First-principles data

Zr2Fe2Ca3SiO12 in I41/acd / r2SCAN+U / bandgap pressure coefficient αP: 5.9 meV/GPa / theoretical hydrostatic deformation potential of the gap (dE_g/dlnV): -0.75 eV / theoretical slope of the minimum direct gap vs. ln(V/V0): -0.49 eV / d(log moment)/d(log volume): 0.03 / bulk modulus: 128 GPa